Calculated properties

Within r2SCAN, CsHgRhF6 (P312) is found to have an electric field gradient V_zz at F of 12.4 ×10²¹ V/m² and a fluorine electric field gradient (EFG) asymmetry parameter of 0.78.
Tutton salt Cs2Zn(SO4)2·6H2O was studied in r2SCAN, where its electric field gradient V_zz at Cs equals 2.89 ×10²¹ V/m², its cesium electric field gradient (EFG) asymmetry parameter equals 0.98, its size of the Cs NMR quadrupolar coupling C_Q equals 0.239 MHz, its highest ν_NQR(Cs) equals 0.046 MHz, its electric field gradient V_zz at Zn equals -2.86 ×10²¹ V/m² and its zinc electric field gradient (EFG) asymmetry parameter equals 0.69.
Within r2SCAN, Sr2Mg4InGe3 (P-4m2) is found to have an electric field gradient V_zz at Sr of 2.73 ×10²¹ V/m², a strontium electric field gradient (EFG) asymmetry parameter of 0.52, a size of the Sr NMR quadrupolar coupling C_Q of 20.1 MHz, a highest ν_NQR(Sr) of 3.28 MHz, an electric field gradient V_zz at In of -20.7 ×10²¹ V/m² and an indium electric field gradient (EFG) asymmetry parameter of 0.00.
Within r2SCAN, Ti2Ta2Mo (C2/m) is found to have an electric field gradient V_zz at Ti of -1.05 ×10²¹ V/m², a titanium electric field gradient (EFG) asymmetry parameter of 0.77, a size of the Ti NMR quadrupolar coupling C_Q of 6.26 MHz, a highest ν_NQR(Ti) of 1.26 MHz, an electric field gradient V_zz at Ta of -2.62 ×10²¹ V/m² and a tantalum electric field gradient (EFG) asymmetry parameter of 0.78.
Within r2SCAN+rVV10, K2ZnGeBr6 (R3) is found to have an electric field gradient V_zz at Zn of 13.0 ×10²¹ V/m², a zinc electric field gradient (EFG) asymmetry parameter of 0.00, a size of the Zn NMR quadrupolar coupling C_Q of 38.2 MHz, a highest ν_NQR(Zn) of 11.5 MHz, an electric field gradient V_zz at Ge of -3.55 ×10²¹ V/m² and a germanium electric field gradient (EFG) asymmetry parameter of 0.00.
Within r2SCAN, MgNi5Ga2 (I4/mmm) is found to have an electric field gradient V_zz at Mg of 0.43 ×10²¹ V/m², a magnesium electric field gradient (EFG) asymmetry parameter of 0.00, a size of the Mg NMR quadrupolar coupling C_Q of 2.06 MHz, a highest ν_NQR(Mg) of 0.619 MHz, an electric field gradient V_zz at Ga of -1.83 ×10²¹ V/m² and a gallium electric field gradient (EFG) asymmetry parameter of 0.00.
ZrAuSb2 (Amm2) was studied in r2SCAN, where its electric field gradient V_zz at Zr equals -2.03 ×10²¹ V/m², its zirconium electric field gradient (EFG) asymmetry parameter equals 0.57, its size of the Zr NMR quadrupolar coupling C_Q equals 8.64 MHz and its highest ν_NQR(Zr) equals 2.45 MHz.
Li2PbGeSe2S2 (C2) was studied in r2SCAN, where its electric field gradient V_zz at Li equals 0.168 ×10²¹ V/m², its lithium electric field gradient (EFG) asymmetry parameter equals 0.05, its size of the Li NMR quadrupolar coupling C_Q equals 0.163 MHz, its highest ν_NQR(Li) equals 0.081 MHz, its electric field gradient V_zz at Pb equals -4.24 ×10²¹ V/m² and its lead electric field gradient (EFG) asymmetry parameter equals 0.52.
Within r2SCAN, CaAu2Al3 (C2/m) is found to have an electric field gradient V_zz at Ca of 1.85 ×10²¹ V/m², a calcium electric field gradient (EFG) asymmetry parameter of 0.05, a size of the Ca NMR quadrupolar coupling C_Q of 1.82 MHz and a highest ν_NQR(Ca) of 0.391 MHz.
Within r2SCAN, Hf3TiN (Pm-3m) is found to have an electric field gradient V_zz at Hf of -28.8 ×10²¹ V/m², a hafnium electric field gradient (EFG) asymmetry parameter of 0.00, a size of the Hf NMR quadrupolar coupling C_Q of 2345 MHz, a highest ν_NQR(Hf) of 502 MHz, an electric field gradient V_zz at Ti of 0.00 ×10²¹ V/m² and an electric field gradient V_zz at N of 0.00 ×10²¹ V/m².
CaMg5Ag6 (Immm) was studied in r2SCAN, where its electric field gradient V_zz at Ca equals 0.84 ×10²¹ V/m², its calcium electric field gradient (EFG) asymmetry parameter equals 0.30, its size of the Ca NMR quadrupolar coupling C_Q equals 0.829 MHz and its highest ν_NQR(Ca) equals 0.176 MHz.
Within r2SCAN, Hf4PdC2 (Cmcm) is found to have an electric field gradient V_zz at Pd of -15.4 ×10²¹ V/m², a palladium electric field gradient (EFG) asymmetry parameter of 0.55, a size of the Pd NMR quadrupolar coupling C_Q of 245 MHz, a highest ν_NQR(Pd) of 69.9 MHz, an electric field gradient V_zz at C of 0.27 ×10²¹ V/m² and a carbon electric field gradient (EFG) asymmetry parameter of 0.64.